{"formula": "hydroxylated monoclinic HfO2(-111), with 2.3 terminal OH and 2.3 bridging OH per nm²", "case": "surface Hf atom (bonded to 6 O, and to O of the adsorbate; 1.6 Å below the adsorbate-free surface's top heavy atom; one of 2 alike) beside the adsorbed product of the step O-Si(OEt)3* + H2O → O-Si(OH)(OEt)2* + EtOH (earlier: Si(OEt)4 binds at O-H and loses OEt as EtOH), coverage 0.76 per nm²", "xc": "PBEsol ΔSCF on r2SCAN+rVV10 geometries", "remark": "its lab check passed, but had no case like this; the product may have lower forms; less sure for a transition metal in a compound", "Hf 4f7/2 relative binding energy (substrate line set to zero) [eV]": 0.18}